First-principles data

HSE06 predicts that near-interfacial V_O defect with one N atom added, a-Al$_2$O$_3$ on a-InGaZnO$_4$ (at a depth of 0.6 Å in amorphous Al$_2$O$_3$ from interface 1) (remark: one site in one model; shallow levels aren't counted; the passivant doesn't stay bonded at the defect; includes a wider rearrangement of the stack; a more oxidized form may be more stable; its depth differs with its charge) has a lowest-formation-energy charge state with the Fermi level at the valence band edge of amorphous InGaZnO$_4$ of 5 e.
HSE06 gives C_O with added H near the a-SiO$_2$/a-InGaZnO$_4$ interface (at a depth of 2.5 Å in amorphous InGaZnO$_4$ from interface 2) (remark: one site in one model; shallow levels aren't counted; the passivant doesn't stay bonded at the defect; includes a wider rearrangement of the stack; its depth differs with its charge) a lowest-formation-energy charge state with the Fermi level at the valence band edge of amorphous InGaZnO$_4$ of 7 e and a q at E$_F$ = E$_{CBM}$ of amorphous InGaZnO$_4$ of -1 e.
r2SCAN predicts that Cu_Ga with added H near the a-HfO$_2$/a-InGaZnO$_4$ interface (at a depth of 3.1 Å in amorphous InGaZnO$_4$ from interface 1) (remark: one site in one model; shallow levels aren't counted) has a lowest-formation-energy charge state with the Fermi level at the valence band edge of amorphous InGaZnO$_4$ of 1 e and a q at E$_F$ = E$_{CBM}$ of amorphous InGaZnO$_4$ of 0.00 e.